[optB88-vdW] Ta3SbO10 (Pmm2, orthorhombic), +1.2% uniaxial strain along [001]: me* = 0.62 m₀
[r²SCAN] Ti2ZrPb3O9 (Pmm2, orthorhombic), +1% biaxial strain in the (100) plane (remark: doubtful): me* = 1.27 m₀
[r²SCAN] MgInAlO4 (R3m), +2% uniaxial strain along [1-100], other dimensions held: me* = 0.32 m₀
[GGA-PBEsol] Ti2SrBaO6 (Fm-3m, cubic), -2.4% biaxial strain in the (001) plane: me* = 0.54 m₀
[PW91] GaInSc4N6 (Pm, monoclinic): me* = 0.44 m₀
[mBJ] Sn3S4Se2 (Cm, monoclinic): me* = 0.43 m₀
[GGA-PBEsol] CdSO4 (I-4, tetragonal): me* = 0.66 m₀
[r2SCAN+rVV10] BiSeI (Pnma, orthorhombic): me* = 0.30 m₀
[revPBE] Mg2WGeO6 (R3): me* = 4.32 m₀
[DFT-LDA] OsSbSe (P21/c, monoclinic) (remark: doubtful): me* = 0.59 m₀
[GGA-PBEsol] CaAg2GeO4 (I-42m), +2.4% uniaxial strain along [100], other dimensions held: me* = 0.22 m₀
[GFN1-xTB (tight binding)] AgCuCl2 (P3m1), +3.6% biaxial strain in the (0001) plane: me* = 0.70 m₀